First-principles data

Compound	Space group	Functional	Result
Ag2AsO4Tl	I-42m, tetragonal	DFT (r2SCAN)	shortest As–O bond length 1.70 Å; shortest Ag–O bond length 2.35 Å; shortest Tl–O bond length 2.92 Å
ThCr2Si2-type Pd2Sb2Sr	-	DFT (r2SCAN)	V_zz(Sr) -1.02 ×10²¹ V/m²; asymmetry parameter of the electric field gradient at Sr 0.00; magnitude of the Sr quadrupole coupling constant 7.52 MHz; highest Sr NQR frequency 1.25 MHz; V_zz(Pd) 0.84 ×10²¹ V/m²; asymmetry parameter of the electric field gradient at Pd 0.00
CrIr6Ni	P4/mmm, tetragonal	DFT (r2SCAN)	CIELAB lightness L* 87; CIELAB a* 1; b* coordinate in CIELAB colour space -2; CIELAB chroma C* 2
MgMn4O8	R-3m, rhombohedral	r2SCAN+U	mean Bader atomic volume of magnesium 4.7 Å3; mean Bader atomic volume of manganese 7.5 Å3; mean Bader atomic volume of oxygen 13.9 Å3